First-principles data

We ran r2SCAN+rVV10 on the etch step (*N)Si(OH)3 + H2O(g) + H2O(g) → *NH + H2O(g) + Si(OH)4(g) (H2O breaking the last Si-N back bond, with a second H2O as the proton's relay; once the site has reacted with 2 H2O) on β-Si3N4(0001) with 6.0 OH and 6.0 NH per nm² (1.50 nm² cell) (remark: one edge is a state of the slab's back; the reference surface relaxed to a lower form; the surface is metastable, as it has a lower form) and found that its lowest unoccupied level of the slab (after the step, with any gaseous product gone, relative to vacuum) is -1.81 eV.